Simulation summary

Compound; System; Functional; Remark; Barrier for the forward reaction [eV]; Activation energy of the reverse reaction [eV]; ΔE = E_final − E_initial [eV]
silicon dangling bond with two Si neighbors and one O neighbor, near the interface between Si(001) and Al2O3; 0.6 Å into the Si from interface 1, the upper (001) face of Si against Al2O3, total charge -1, reaction: Si-H + H in a bond of the channel → bare Si + H2; HISS; "one path at one site in one model; the bonds that change differ from those named; the same calculation in HSE06 missed its lab check"; 1.45; 1.22; 0.23
an O dangling bond (backed by one Ge) near the interface of GeO2 on Ge(110); 1.8 Å into the amorphous GeO2 from interface 1, total charge 0, reaction: O-H → bare O + H in a nearby bond; RPBE; "one path at one site in one model; not checked against measurements"; 2.77; 0.78; 2.00
•Ga≡N3 defect near the interface of SiO2 on polar-face Al0.25Ga0.75N; 0.6 Å into the Al0.25Ga0.75N from interface 1, the metal face, (0001), of Al0.25Ga0.75N against SiO2, total charge 0, reaction: Ga-F + H2O → Ga-OH + HF; r2SCAN+rVV10; "one path at one site in one model; not checked against measurements"; 1.17; 0.10; 1.07
an N vacancy near the interface of pseudomorphic Al0.25Ga0.75N on GaN(0001); 6.0 Å into the Al0.25Ga0.75N from interface 1, the Ga face, (0001), of GaN against Al0.25Ga0.75N, total charge +2, reaction: H in the N vacancy → the vacancy + H on a nearby anion; HISS; "one path at one site in one model; not checked against measurements"; 2.52; 0.98; 1.54